Computed values

## amorphous Hf81Si19 oxide
r²SCAN+rVV10 results
remark: a learned potential made the glass
density: 8.172 g cm⁻³
modulus of elasticity: 139 GPa
mean cation coordination number: 5.89
average distance between bonded atoms: 2.042 angstrom
formation energy per atom (E_form): -3.57 eV per atom

## a-Ge0.49Te0.23Se0.28
r²SCAN+rVV10 results
remark: a learned potential made the glass
density: 5.097 g cm⁻³
modulus of elasticity: 28.6 GPa
⟨CN⟩: 2.99
average distance between bonded atoms: 2.588 angstrom
formation energy per atom (E_form): -0.0388 eV per atom

## a-La0.41Al0.35Hf0.24O1.62
r²SCAN+rVV10 results
remark: a learned potential made the glass
density: 6.127 g cm⁻³
modulus of elasticity: 108 GPa
mean cation coordination number: 5.92
average distance between bonded atoms: 2.217 angstrom
formation energy per atom (E_form): -3.59 eV per atom

## a-Sn0.15Ge0.21Se0.64
r²SCAN with HSE06's shift results
remark: a learned potential made the glass; this method failed a lab check: Tauc gap, between like materials
calculated Tauc band gap: 1.23 eV

## a-In0.81Zn0.19O1.41
r²SCAN with HSE06's shift results
remark: a learned potential made the glass
index of refraction (n) for 633 nm light: 2.166

## Fe0.71Ta0.08B0.21 metallic glass
r2SCAN results
remark: a learned potential made the glass
density: 8.534 g cm⁻³
⟨CN⟩: 12.2
average distance between bonded atoms: 2.503 angstrom
formation energy per atom (E_form): 0.00950 eV per atom

## a-Si0.7Zn0.3O1.7
r2SCAN results
remark: a learned potential made the glass
static relative permittivity: 5.47

## a-YAlSiOxNy (Y:Al:Si = 37:35:28, O:N = 90:10)
r2SCAN results
remark: a learned potential made the glass
static relative permittivity: 11.3

## a-Si-H (22 at.% H, balance Si, 2.319 g/cm3)
r2SCAN results
remark: a learned potential made the glass
static relative permittivity: 14.0

## a-Al0.63Zr0.22Ti0.15O1.685
r²SCAN with HSE06's shift results
remark: a learned potential made the glass
calculated Tauc band gap: 4.43 eV
index of refraction (n) for 633 nm light: 1.926

## a-SiSrOxNy (Si:Sr = 63:37, O:N = 55:45)
r²SCAN+rVV10 results
remark: a learned potential made the glass
density: 3.562 g cm⁻³
modulus of elasticity: 101 GPa
mean cation coordination number: 5.03
average distance between bonded atoms: 2.174 angstrom
formation energy per atom (E_form): -2.27 eV per atom

## a-AlLaBOxNy (Al:La:B = 65:21:14, O:N = 58:42)
r2SCAN results
remark: a learned potential made the glass
static relative permittivity: 12.7

## a-HfBaOxNy (Hf:Ba = 68:32, O:N = 50:50)
r²SCAN+rVV10 results
remark: a learned potential made the glass
density: 8.012 g cm⁻³
modulus of elasticity: 89.5 GPa
mean cation coordination number: 5.70
average distance between bonded atoms: 2.367 angstrom
formation energy per atom (E_form): -2.52 eV per atom

## amorphous Na34Al31Si20Mg15 oxide
r2SCAN results
remark: a learned potential made the glass
static relative permittivity: 7.48

## a-MgSiOxNy (Mg:Si = 50:50, O:N = 62:38)
r2SCAN results
remark: a learned potential made the glass
formation energy per atom (ΔEf): -2.172 eV per atom

## a-Si0.72Al0.17Sc0.11O1.86
a learned potential results
density: 2.399 g cm⁻³
number density: 69.44 atoms/nm³
mean cation coordination number: 4.174